Computed values

- RbSnF3 (space group Pm-3m): SevenNet-l3i5 (machine-learned potential) aggregate compressional wave velocity VP 4.034 km/s, S-wave velocity of the polycrystalline material 2.034 km/s, ΘD (elastic) 245.0 K